First-principles data

crystal; system; functional; remark; result
reaction Al(CH3)(Cp)* → Al(CH3)* + (Cp)* on Al-terminated Al3Ta(110); -; harmonic transition-state theory on optB88-vdW//rev-vdW-DF2; "the same calculation in rev-vdW-DF2 missed its lab check on barriers; the saddle has no imaginary mode on a rigid slab"; "log10 of the forward rate constant in s⁻¹ (200 °C) 9.6; log10 of the forward rate constant in s⁻¹ (300 °C) 10.2; log10 of the forward rate constant in s⁻¹ (400 °C) 10.5; log10 of the backward rate constant in s⁻¹ (300 °C, per site at unit coverages) 9.7"
a free-standing (110) film of 3 cation layers cut from monoclinic (P21/c) ZrO2; bare; one-shot HSE06 on r2SCAN+rVV10 orbitals and geometries; "not checked against measurements; the k-mesh can miss a band edge"; "electron affinity (from the bulk band edge, face with the higher vacuum level) 1.48 eV; electron affinity (from the bulk band edge, face with the lower vacuum level) 1.38 eV"
SiH(NMe2)3 adsorbed on bare Ti(0001); coverage 0.84 per nm², intact; r2SCAN+rVV10; "the slab's magnetism is unchecked; the slab's magnetism is probably much exaggerated; at best metastable, as a reacted form is lower in r2SCAN+rVV10"; "work function change on adsorption -1.41 eV; magnitude of the adsorbate's Hirshfeld spin moment 0.85 μB"
CH2CHCCH on the Al/Co-terminated (110) surface of CoAl; -; detailed balance with unit sticking on r2SCAN+rVV10//rev-vdW-DF2; "the same calculation in rev-vdW-DF2 missed its lab check on binding energies; the slab's lower magnetic state isn't used"; "log10 of the desorption rate constant in s⁻¹ (200 °C) -19.7; log10 of the desorption rate constant in s⁻¹ (300 °C) -12.9; log10 of the desorption rate constant in s⁻¹ (400 °C) -8.1"
supported Rh_3 cluster on bare GaN(10-10); minimum-energy surface-parallel geometry; r2SCAN+rVV10; -; "shortest Rh-Rh distance within the cluster 2.50 Å; shortest distance to a surface N atom 1.99 Å; net Bader charge on the cluster 0.03 e; net Hirshfeld spin moment on the cluster 1.1 μB; adhesion energy against the free cluster frozen in this shape (positive if bound) 7.86 eV"
bare Cu(111) following iodine adsorption, 1.5 × 10¹⁴ cm⁻² I added; reaction 1/2 I2(g) → I(surface), surface area of 0.66 nm² per cell; RPBE//r2SCAN+rVV10; r2SCAN+rVV10 missed its lab check; mean reaction energy (from zero up to this coverage) -1.18 eV
bare Mo(110) versus AlN(0001), with NH2 on three in four of the top Al atoms and NH3 on the rest; initial uptake of tetrakis(dimethylamido)molybdenum with no inhibitor, gas-phase precursor at a pressure of 10 Pa; transition-state theory on r2SCAN+rVV10 (no better than guessing on published processes); "this method missed its lab check on sticking probabilities; first steps on ideal surfaces, not a film's selectivity; this approach missed its lab check on selectivity; uptake on AlN may be too low; uptake on Mo(110) may be too high"; "log10 of the uptake rate on Mo(110) over that on AlN (150 °C) 20.3; log10 of the uptake rate on Mo(110) over that on AlN (250 °C) 18.0; log10 of the uptake rate on Mo(110) over that on AlN (350 °C) 16.5"
SiO2 on Si(001) (model 4); "O atom (bonded to 2 Si at 1.62 to 1.66 Å with an angle of 132°; 3.5 Å from the defect's centre; 1.2 Å into the amorphous SiO2 from the interface) at a Si dangling bond (backed by three Si, a model of the Pb1 centre) (charge -1; 0.5 Å into the Si from the interface) in a stack"; HSE06 ΔSCF; "atoms' shifts narrowly missed their lab check; one small model of the interface"; core-level O 1s binding-energy shift (relative to the same atom without the defect) -0.72 eV
clean Ru(0001); "surface Ru atom (bonded to 9 Ru, and to O of the adsorbate; 0.1 Å above the adsorbate-free surface's top heavy atom) beside intact adsorbed SiMe3(OMe), at a coverage of 0.99/nm²"; r2SCAN on r2SCAN+rVV10 geometries; -; "Bader charge of Ru (ground state) 0.09 e; Bader charge of Ru (with the core hole, counting its charge) -0.18 e"
otherwise H-passivated (110) surface of Si; "band of the bend of H bonded to Ge and Si (mixed with the bend of SiH bonded to three Si; the lower in wavenumber of 2 such; one mode per cell) at the reacting site after the step GeH3* → GeH* + H2(g) (at two bonded surface atoms (Si-GeH3 and Si-H)), in-plane cell area of 1.3 nm²"; r2SCAN+rVV10; "not checked against measurements; this method's intensities are noisy on Si and Ge, and weak ones by twofold or more; the product may have lower forms"; infrared intensity (per cell, field normal to the surface) 0.4 km/mol
the aqueous equilibrium [Zr(OH)4(H2O)2] + C4H6O6 ⇌ [Zr(C4H3O6)(OH)(H2O)4] + H2O; ligand, in any protonation state: L-tartrate; r2SCAN-D4/SMD//B3LYP-D4 with 12 explicit outer waters; not checked against measurements, and ωB97M-V/SMD's mean absolute error on binding constants is 1.8 log units; log10 of the equilibrium constant at 25 °C 10.5
intact Si–O bond near the amorphous La2O3/amorphous SiO2 interface; 2.7 Å into the amorphous SiO2 from interface 1, total charge 0, reaction: Si-O + a free H atom → Si• + H-O; LC-ωPBE + transition-state theory with a kT/h prefactor; "one path at one site in one model; an end point may not be fully relaxed; may include a change elsewhere in the stack; more than one step, with one saddle converged; not checked against measurements"; "log10 of the zero-point-corrected forward rate per second (at 125 °C) 9.3; log10 of the zero-point-corrected forward rate per second (at 400 °C) 11.0"
c-[CCCHCHCHCH]* + O* → c-[CCCCHCHCH]* + OH* on Ir(111); -; harmonic transition-state theory on rev-vdW-DF2; this method missed its lab check on barriers; "log10 of the forward rate constant in s⁻¹ (200 °C, per site at unit coverages) -2.9; log10 of the forward rate constant in s⁻¹ (300 °C, per site at unit coverages) -0.2; log10 of the forward rate constant in s⁻¹ (400 °C, per site at unit coverages) 1.8; log10 of the backward rate constant in s⁻¹ (300 °C, per site at unit coverages) 7.4"
neutral Mo atom interacting with a neutral Pd atom in vacuum; state: lowest found, energy reference: free atoms; scalar-relativistic r2SCAN; not checked against measurements; "interaction energy (1.3 Å apart) 45.24 eV; interaction energy (1.4 Å apart) 27.65 eV; interaction energy (1.5 Å apart) 16.77 eV; interaction energy (1.6 Å apart) 10.00 eV; interaction energy (1.8 Å apart) 2.505 eV; interaction energy (2 Å apart) -0.481 eV"
a-GaZnO (Ga:Zn = 1:5); "O atom (bonded to 1 Ga and 2 Zn; 2.90 Å from the defect) at an O vacancy (charge 0; the missing O was bonded to 1 Ga and 2 Zn; nearest metals Ga at 1.6 Å, Zn at 1.6 Å, Zn at 1.7 Å, Zn at 3.2 Å and Ga at 3.3 Å)"; r2SCAN meta-GGA; "such values missed their lab check; a learned potential made the glass"; "quadrupole coupling C_Q of ¹⁷O 4.55 MHz; field-gradient asymmetry η 0.26"
the reaction MoO2Br2* → MoO2Br* + Br* on Mo(110) precovered with 23.2 B per nm²; 1.12 nm² cell; RPBE//rev-vdW-DF2; -; energy of the transition state relative to the gas-phase reactant 0.75 eV